[r²SCAN+rVV10] bare Cu(111), reaction MoO2Cl2 → MoO2Cl* + Cl* at a full inhibitor layer of pyridine (bound by pyridine → C5H4N* + ½ H2; 4.7 per nm²), 1.48 nm² cell (remark: the inhibitors move aside, over an unknown barrier): reacting Mo-Cl distance at the transition state = 3.26 Å, reacting Cl-Cu distance at the transition state = 2.51 Å